{"compound": "cubic ordered Ga0.25Al0.75P", "space_group": "P-43m", "system": "Ce at the Al position (Ce_Al), an ordered alloy", "method": "DD-RSH-CAM", "remark": "a charge may not be stable; not checked against measurements", "highest thermodynamically stable charge state [e]": 1, "lower limit of the stable charge states [e]": 0.00}
{"compound": "F-on-Se substitutional defect in unsupported monolayer 2H-WSe2 subjected to 2% equibiaxial compression", "method": "dielectric-dependent range-separated hybrid r2SCAN", "q_max (stable charge states) [e]": 1, "lower limit of the stable charge-state range [e]": -1}
{"compound": "alpha-diarsenic triselenide", "system": "Pt at the As position (Pt_As), on the 4e site with 3 Se neighbours at a mean 2.42 Å", "method": "HSE06 hybrid DFT", "highest thermodynamically stable charge state [e]": 1, "lower limit of the stable charge states [e]": -3}
{"compound": "InAl7N8", "space_group": "Cm", "system": "Ba on In's site, an ordered alloy", "method": "DD-RSH-CAM", "remark": "this method missed its lab check", "highest thermodynamically stable charge state [e]": 3, "lower limit of the stable charge states [e]": -1}
{"compound": "zinc-blende ZnS", "system": "Ge at the Zn position (Ge_Zn)", "method": "DD-RSH-CAM", "highest thermodynamically stable charge state [e]": 2}
{"compound": "monoclinic zirconium(IV) oxide", "system": "Pb at the Zr position (Pb_Zr)", "method": "DD-RSH-CAM", "remark": "a further charge may be stable", "highest thermodynamically stable charge state [e]": 0.00, "lower limit of the stable charge states [e]": -2}
{"compound": "gallium(III) antimonide", "system": "Au at the Ga position (Au_Ga)", "method": "HSE06 hybrid DFT", "highest thermodynamically stable charge state [e]": 0.00, "lower limit of the stable charge states [e]": -2}
{"compound": "cubic ordered Mg0.125Zn0.875Se", "space_group": "F-43m", "system": "Er at the Mg position (Er_Mg), an ordered alloy", "method": "DD-RSH-CAM", "remark": "this method missed its lab check", "highest thermodynamically stable charge state [e]": 1, "lower limit of the stable charge states [e]": 0.00}
{"compound": "galena (lead monosulfide)", "system": "Cr in an interstitial position (Cr_i)", "method": "r2SCAN+rVV10 with HSE06 band edges", "remark": "a lower state may be missing; a charge may not be stable; a further charge may be stable; this method missed its lab check", "highest thermodynamically stable charge state [e]": 3}
{"compound": "orthorhombic ordered Mg0.5Zn0.5O", "space_group": "Pmc2_1", "system": "Ni at the Zn position (Ni_Zn), an ordered alloy", "method": "r2SCAN with HSE06 band edges", "remark": "a further charge may be stable; this method missed its lab check", "highest thermodynamically stable charge state [e]": 1, "lower limit of the stable charge states [e]": 0.00}
{"compound": "Aurivillius-phase strontium bismuth tantalum oxide", "space_group": "Cmc2_1", "system": "P at the Bi position (P_Bi)", "method": "HSE06 hybrid DFT", "remark": "a further charge may be stable", "highest thermodynamically stable charge state [e]": 2, "lower limit of the stable charge states [e]": 0.00}
{"compound": "zinc-blende GaP", "space_group": "F-43m", "system": "Au on Ga's site", "method": "DD-RSH-CAM", "remark": "a further charge may be stable", "highest thermodynamically stable charge state [e]": 0.00, "lower limit of the stable charge states [e]": -2}
{"compound": "luzonite Ga0.75Al0.25As", "space_group": "P-43m", "system": "P at the Ga position (P_Ga), an ordered alloy", "method": "DD-RSH-CAM", "highest thermodynamically stable charge state [e]": 2, "lower limit of the stable charge states [e]": -1}
{"compound": "hawleyite (cadmium monosulfide)", "system": "Bi at the S position (Bi_S)", "method": "r2SCAN with HSE06 band edges", "remark": "a further charge may be stable; a charge may not be stable; this method missed its lab check", "highest thermodynamically stable charge state [e]": 5}
{"compound": "monoclinic ordered Ga0.125Al0.875N", "space_group": "Cm", "system": "Pt in an interstitial position (Pt_i), an ordered alloy", "method": "DD-RSH-CAM", "remark": "a further charge may be stable; a lower state may be missing; this method missed its lab check", "highest thermodynamically stable charge state [e]": 4, "lower limit of the stable charge states [e]": -2}
{"compound": "1T-hafnium(IV) sulfide", "space_group": "P-3m1", "system": "Mn in an interstitial position (Mn_i)", "method": "r2SCAN+rVV10 with HSE06 band edges", "remark": "a lower state may be missing; a further charge may be stable", "highest thermodynamically stable charge state [e]": 2, "lower limit of the stable charge states [e]": 0.00}
{"compound": "ceria (CeO2)", "space_group": "No. 225", "system": "Ag-for-Ce substitution", "method": "DD-RSH-CAM", "remark": "a further charge may be stable", "highest thermodynamically stable charge state [e]": 2, "lower limit of the stable charge states [e]": -3}
{"compound": "cubic boron monoarsenide", "system": "I at the As position (I_As)", "method": "HSE06 hybrid DFT", "highest thermodynamically stable charge state [e]": 2, "lower limit of the stable charge states [e]": 0.00}
{"compound": "rhombohedral lanthanum aluminium oxide", "space_group": "R-3c", "system": "Li at the Al position (Li_Al)", "method": "HSE06 hybrid DFT", "remark": "a further charge may be stable", "highest thermodynamically stable charge state [e]": 2, "lower limit of the stable charge states [e]": -2}
{"compound": "orthorhombic molybdic anhydride", "system": "Au at the Mo position (Au_Mo)", "method": "r2SCAN+rVV10 with HSE06 band edges", "highest thermodynamically stable charge state [e]": 1}
{"compound": "rhombohedral dibismuth triselenide", "space_group": "R-3m", "system": "Na at the Bi position (Na_Bi)", "method": "r2SCAN+rVV10 with HSE06 band edges", "remark": "this method missed its lab check", "highest thermodynamically stable charge state [e]": 0.00, "lower limit of the stable charge states [e]": -2}
{"compound": "F-on-S substitutional defect in unsupported monolayer 2H-WS2 subjected to 2% equibiaxial compression", "method": "HSE06 hybrid DFT", "q_max (stable charge states) [e]": 1, "lower limit of the stable charge-state range [e]": -1}
{"compound": "rhombohedral Bi2Te3", "space_group": "R-3m", "system": "Si on Te's site, on the 6c site with 3 Bi + 2 Te neighbours at a mean 3.36 Å", "method": "HSE06 hybrid DFT", "remark": "a further charge may be stable; this method missed its lab check", "highest thermodynamically stable charge state [e]": 4, "lower limit of the stable charge states [e]": -2}
{"compound": "rhombohedral lead zirconate titanate 50/50", "space_group": "R3m", "system": "Nb at the Pb position (Nb_Pb), on the 3a site with 9 O neighbours at a mean 2.77 Å", "method": "DD-RSH-CAM", "remark": "a lower state may be missing", "highest thermodynamically stable charge state [e]": 3}
{"compound": "cubic ordered Ga0.75Al0.25P", "space_group": "P-43m", "system": "Sr at the Al position (Sr_Al), an ordered alloy", "method": "HSE06 hybrid DFT", "remark": "a charge may not be stable; not checked against measurements", "highest thermodynamically stable charge state [e]": 1}
{"compound": "InAl3As4", "space_group": "P-43m", "system": "Nb on Al's site, an ordered alloy", "method": "HSE06 hybrid DFT", "remark": "a charge may not be stable", "highest thermodynamically stable charge state [e]": 2}
{"compound": "rhombohedral BaTiO3", "space_group": "R3m", "system": "interstitial N", "method": "HSE06 hybrid DFT", "remark": "a lower state may be missing; this method missed its lab check", "highest thermodynamically stable charge state [e]": 5, "lower limit of the stable charge states [e]": -1}
{"compound": "MgAl2O4 spinel", "space_group": "Fd-3m", "system": "Ce on Al's site", "method": "DD-RSH-CAM", "remark": "not checked against measurements", "highest thermodynamically stable charge state [e]": 1}
{"compound": "tetragonal ordered In0.5Al0.5P", "space_group": "P-4m2", "system": "O at the P position (O_P)", "method": "HSE06 hybrid DFT", "remark": "this method missed its lab check", "highest thermodynamically stable charge state [e]": 1, "lower limit of the stable charge states [e]": -1}
{"compound": "In3AlAs4", "space_group": "P-43m", "system": "interstitial Ag, an ordered alloy", "method": "r2SCAN+rVV10 with HSE06 band edges", "remark": "a lower state may be missing", "highest thermodynamically stable charge state [e]": 1, "lower limit of the stable charge states [e]": 0.00}
{"compound": "tetragonal hafnium(IV) silicate", "space_group": "I4_1/amd", "system": "As in an interstitial position (As_i)", "method": "DD-RSH-CAM", "remark": "a lower state may be missing; a further charge may be stable; this method missed its lab check", "highest thermodynamically stable charge state [e]": 5}
{"compound": "antimonselite (diantimony triselenide)", "system": "Cu in an interstitial position (Cu_i)", "method": "r2SCAN+rVV10 with HSE06 band edges", "remark": "a lower state may be missing; a charge may not be stable", "highest thermodynamically stable charge state [e]": 3}